Calculated properties

hybrid DFT (HSE06) run on SnGeO2F4 in P-1, #2 finished: calculated band gap = 4.77 eV
DFT (r2SCAN) run on Ti16C5N3 in Cm, #8 finished: net magnetic moment = 0.00 μB per atom
DFT (r2SCAN) run on (10-11) ZnS surface in R3m, #160 finished: surface energy = 0.90 J/m²
r2SCAN+U run on Ba3BeV4(PO4)8 in P1, #1 finished: formation energy = -2.72 eV per atom